Task: estimate the GGA-PBEsol result for Ag6 cluster on Ta(110) (lowest form found, unreacted with the surface) (remark: the same calculation in r2SCAN+rVV10 missed its lab check).
Answer: binding energy per atom against isolated adatoms (positive if bound) 0.04 eV, energy to detach one atom as an isolated adatom -0.01 eV, energy per atom relative to the bulk metal -0.30 eV, binding energy per atom against free atoms (positive if bound) 3.39 eV, energy to split into adsorbed clusters of 4 and 2 atoms 0.03 eV and energy to split into adsorbed clusters of 3 and 3 atoms 0.04 eV

Task: estimate the RPBE result for a cluster of 3 Pd atoms on the bare TiN(100) surface (lowest form found, unreacted with the surface) (remark: the same calculation in r2SCAN+rVV10 missed its lab check).
Answer: binding energy per atom against isolated adatoms (positive if bound) 0.37 eV, energy to detach one atom as an isolated adatom 0.64 eV and binding energy per atom against free atoms (positive if bound) 2.23 eV

Task: estimate the GGA-PBEsol result for an Sn_4 cluster adsorbed on the α-cristobalite SiO2(101) surface at a coverage of 4.9 single silanols/nm² (lowest form found, unreacted with the surface) (remark: the same calculation in r2SCAN+rVV10 missed its lab check).
Answer: binding energy per atom against isolated adatoms (positive if bound) 1.91 eV and energy to split into adsorbed clusters of 2 and 2 atoms 4.06 eV

Q: What does r2SCAN+rVV10 give for Mn_6 cluster on monolayer WS2 (lowest form found, unreacted with the surface) (remark: this method missed its lab check)?
A: The binding energy per atom against isolated adatoms (positive if bound) is 1.12 eV, the energy to detach one atom as an isolated adatom is 1.82 eV, the binding energy per atom against free atoms (positive if bound) is 1.77 eV and the energy to split into adsorbed clusters of 3 and 3 atoms is 2.23 eV.

Task: estimate the RPBE result for W6 cluster on Ir(111) (lowest form found, unreacted with the surface) (remark: the same calculation in r2SCAN+rVV10 missed its lab check; a larger cell may hold a lower, longer shape).
Answer: binding energy per atom against isolated adatoms (positive if bound) 0.32 eV, energy to detach one atom as an isolated adatom 0.54 eV, energy per atom relative to the bulk metal 1.20 eV, binding energy per atom against free atoms (positive if bound) 6.45 eV, energy to split into adsorbed clusters of 4 and 2 atoms 1.49 eV and energy to split into adsorbed clusters of 3 and 3 atoms 0.66 eV

Task: estimate the GGA-PBEsol result for a 3-atom Ti cluster on Mo(110) (lowest form found, unreacted with the surface) (remark: the same calculation in r2SCAN+rVV10 missed its lab check).
Answer: binding energy per atom against isolated adatoms (positive if bound) 0.32 eV, energy to detach one atom as an isolated adatom 0.57 eV, energy per atom relative to the bulk metal -0.14 eV and binding energy per atom against free atoms (positive if bound) 5.97 eV

Task: estimate the RPBE result for Au6 cluster on W(110) (lowest form found, unreacted with the surface) (remark: the same calculation in r2SCAN+rVV10 missed its lab check; a larger cell may hold a lower, longer shape).
Answer: binding energy per atom against isolated adatoms (positive if bound) -0.07 eV, energy to detach one atom as an isolated adatom -0.11 eV, energy per atom relative to the bulk metal -0.65 eV, binding energy per atom against free atoms (positive if bound) 3.11 eV, energy to split into adsorbed clusters of 4 and 2 atoms -0.27 eV and energy to split into adsorbed clusters of 3 and 3 atoms -0.07 eV

Task: estimate the rev-vdW-DF2 result for an adsorbed Rh3 cluster on fully passivated Si(100)-(2×1) with one Si–OH and one Si–H bond per dimer and every OH on the same side of the dimer row (lowest form found, including any reaction with the surface) (remark: the same calculation in r2SCAN+rVV10 missed its lab check; may include a change of the surface itself; an atom lies within the surface; it reacts with the surface, and a lower structure may well be missing).
Answer: binding energy per atom against isolated adatoms (positive if bound) 0.70 eV, energy per atom relative to the bulk metal 0.20 eV and binding energy per atom against free atoms (positive if bound) 5.91 eV

Q: What does RPBE give for a 5-atom Ta cluster on bare tetragonal W2N(001), of the β-Mo2N type (lowest form found, unreacted with the surface) (remark: the same calculation in r2SCAN+rVV10 missed its lab check; rests on an intact structure that is metastable against reacting with the surface; the surface is metastable, as it has a lower form)?
A: The binding energy per atom against isolated adatoms (positive if bound) is 0.77 eV, the energy to detach one atom as an isolated adatom is 0.82 eV, the energy per atom relative to the bulk metal is 0.92 eV, the binding energy per atom against free atoms (positive if bound) is 6.55 eV and the energy to split into adsorbed clusters of 3 and 2 atoms is 2.09 eV.

Task: estimate the GGA-PBEsol result for Ni5 on θ-TaN(0001) terminated by a full NH layer in place of the next N (lowest form found, unreacted with the surface) (remark: the same calculation in r2SCAN+rVV10 missed its lab check; a much lower form may have been missed; rests on an intact structure that is metastable against reacting with the surface; an idealized termination).
Answer: binding energy per atom against isolated adatoms (positive if bound) 0.18 eV, energy to detach one atom as an isolated adatom -0.26 eV, energy per atom relative to the bulk metal 2.00 eV, binding energy per atom against free atoms (positive if bound) 3.46 eV and energy to split into adsorbed clusters of 3 and 2 atoms 1.76 eV

Q: What does RPBE give for Bi4 cluster on Co(0001) (lowest form found, unreacted with the surface) (remark: the same calculation in r2SCAN+rVV10 missed its lab check; a larger cell may hold a lower, longer shape)?
A: The binding energy per atom against isolated adatoms (positive if bound) is 0.12 eV, the energy to detach one atom as an isolated adatom is 0.11 eV, the binding energy per atom against free atoms (positive if bound) is 3.09 eV and the energy to split into adsorbed clusters of 2 and 2 atoms is 0.04 eV.

Q: What does rev-vdW-DF2 give for Ru_6 cluster on monolayer MoSe2 (lowest form found, unreacted with the surface) (remark: the same calculation in r2SCAN+rVV10 missed its lab check; its magnetic state differs between methods)?
A: The binding energy per atom against isolated adatoms (positive if bound) is 1.60 eV, the energy to detach one atom as an isolated adatom is 2.46 eV, the energy per atom relative to the bulk metal is 2.76 eV, the binding energy per atom against free atoms (positive if bound) is 4.40 eV and the energy to split into adsorbed clusters of 3 and 3 atoms is 4.03 eV.

Task: estimate the HSE06+D3(BJ)//r2SCAN+rVV10 result for Ir2 cluster on freestanding monolayer MoS2 with one in 16 top S atoms missing (lowest form found, unreacted with the surface) (remark: the same calculation in r2SCAN+rVV10 missed its lab check; each separated part has a vacancy of its own).
Answer: binding energy per atom against isolated adatoms (positive if bound) -0.62 eV and energy to detach one atom as an isolated adatom -1.23 eV

Q: What does r2SCAN+rVV10 give for a 5-atom Ag cluster on bare α-Al2O3(0001) (lowest form found, unreacted with the surface) (remark: this method missed its lab check; the flat form isn't level)?
A: The binding energy per atom against isolated adatoms (positive if bound) is 1.19 eV, the energy to detach one atom as an isolated adatom is 1.26 eV, the energy per atom relative to the bulk metal is 1.10 eV, the binding energy per atom against free atoms (positive if bound) is 2.08 eV and the energy to split into adsorbed clusters of 3 and 2 atoms is 1.33 eV.

Task: estimate the rev-vdW-DF2 result for Ta_5 cluster on monolayer WSe2 (lowest form found, unreacted with the surface) (remark: the same calculation in r2SCAN+rVV10 missed its lab check; rests on an intact structure that is metastable against reacting with the surface).
Answer: binding energy per atom against isolated adatoms (positive if bound) 3.42 eV, energy to detach one atom as an isolated adatom 4.41 eV, energy per atom relative to the bulk metal 3.01 eV, binding energy per atom against free atoms (positive if bound) 5.25 eV and energy to split into adsorbed clusters of 3 and 2 atoms 6.15 eV

Q: What does GGA-PBEsol give for Cu ad-cluster of 6 atoms on Cu(100) (lowest form found, unreacted with the surface) (remark: the same calculation in r2SCAN+rVV10 missed its lab check; a larger cell may hold a lower, longer shape)?
A: The binding energy per atom against isolated adatoms (positive if bound) is 0.39 eV, the energy to detach one atom as an isolated adatom is 0.60 eV, the energy per atom relative to the bulk metal is 0.32 eV, the binding energy per atom against free atoms (positive if bound) is 3.75 eV, the energy to split into adsorbed clusters of 4 and 2 atoms is 0.60 eV and the energy to split into adsorbed clusters of 3 and 3 atoms is 0.72 eV.

Q: What does r2SCAN+rVV10 give for Cu4 cluster on Ti(0001) (lowest form found, unreacted with the surface) (remark: this method missed its lab check; the slab's magnetism may be an artefact)?
A: The binding energy per atom against isolated adatoms (positive if bound) is 0.33 eV, the energy to detach one atom as an isolated adatom is 0.47 eV, the energy per atom relative to the bulk metal is 0.19 eV, the binding energy per atom against free atoms (positive if bound) is 3.94 eV and the energy to split into adsorbed clusters of 2 and 2 atoms is 0.31 eV.

Q: What does HSE06+D3(BJ)//r2SCAN+rVV10 give for a cluster of 6 Cu atoms on the bare AlN(10-10) surface (lowest form found, unreacted with the surface) (remark: the same calculation in r2SCAN+rVV10 missed its lab check; the flat form isn't level)?
A: The binding energy per atom against isolated adatoms (positive if bound) is 0.68 eV, the binding energy per atom against free atoms (positive if bound) is 2.86 eV and the energy to split into adsorbed clusters of 4 and 2 atoms is 0.84 eV.

Task: estimate the r2SCAN+rVV10 result for a cluster of 2 Ir atoms on the bare ZrN(100) surface (lowest form found, unreacted with the surface) (remark: this method missed its lab check).
Answer: binding energy per atom against isolated adatoms (positive if bound) 0.29 eV, energy to detach one atom as an isolated adatom 0.58 eV, energy per atom relative to the bulk metal 1.54 eV and binding energy per atom against free atoms (positive if bound) 6.04 eV

Task: estimate the GGA-PBEsol result for a cluster of 3 Ru atoms on the bare TiC(100) surface (lowest form found, unreacted with the surface) (remark: the same calculation in r2SCAN+rVV10 missed its lab check; rests on an intact structure that is metastable against reacting with the surface).
Answer: binding energy per atom against isolated adatoms (positive if bound) 0.55 eV, energy to detach one atom as an isolated adatom 0.49 eV, energy per atom relative to the bulk metal 1.95 eV and binding energy per atom against free atoms (positive if bound) 5.81 eV

Q: What does RPBE give for a 5-atom Ag cluster on Pt(111) (lowest form found, unreacted with the surface) (remark: the same calculation in r2SCAN+rVV10 missed its lab check)?
A: The binding energy per atom against isolated adatoms (positive if bound) is 0.03 eV, the energy to detach one atom as an isolated adatom is 0.08 eV, the energy per atom relative to the bulk metal is -0.12 eV, the binding energy per atom against free atoms (positive if bound) is 2.14 eV and the energy to split into adsorbed clusters of 3 and 2 atoms is 0.13 eV.

Task: estimate the r2SCAN+rVV10 result for a cluster of 5 Sb atoms on the bare GaN(10-10) surface (lowest form found, unreacted with the surface) (remark: this method missed its lab check; a larger cell may hold a lower, longer shape).
Answer: binding energy per atom against isolated adatoms (positive if bound) 0.98 eV, energy to detach one atom as an isolated adatom 1.12 eV, binding energy per atom against free atoms (positive if bound) 3.34 eV and energy to split into adsorbed clusters of 3 and 2 atoms 1.46 eV

Task: estimate the r2SCAN+rVV10 result for a 4-atom Ag cluster on Ru(0001), with a full layer of H in fcc hollows (lowest form found, unreacted with the surface) (remark: this method missed its lab check).
Answer: binding energy per atom against isolated adatoms (positive if bound) 0.39 eV, energy to detach one atom as an isolated adatom 0.66 eV, energy per atom relative to the bulk metal 0.78 eV, binding energy per atom against free atoms (positive if bound) 2.39 eV and energy to split into adsorbed clusters of 2 and 2 atoms 1.14 eV

Q: What does GGA-PBEsol give for a 6-atom Rh cluster on graphene (lowest form found, unreacted with the surface) (remark: the same calculation in r2SCAN+rVV10 missed its lab check)?
A: The binding energy per atom against isolated adatoms (positive if bound) is 1.68 eV, the energy to detach one atom as an isolated adatom is 2.37 eV, the energy per atom relative to the bulk metal is 2.65 eV, the binding energy per atom against free atoms (positive if bound) is 4.02 eV, the energy to split into adsorbed clusters of 4 and 2 atoms is 3.51 eV and the energy to split into adsorbed clusters of 3 and 3 atoms is 4.07 eV.